First-principles data

DFT (LDA) predicts that MnFe2 (C2/m) (+2.4% uniaxial strain along [001], other dimensions held) has a calculated energy gap of 0.0 eV.